Simulation summary

## Ta2Nb2CN3 in P-6m2, biaxially strained by -0.8% in the (0001) plane
DFT-PBE results
average of the two in-plane principal stresses (tension taken as positive): -3.495 GPa

## rutile GeO2, biaxially strained by -2% in the (001) plane
DFT-PBEsol results
average of the two in-plane principal stresses (tension taken as positive): -8.517 GPa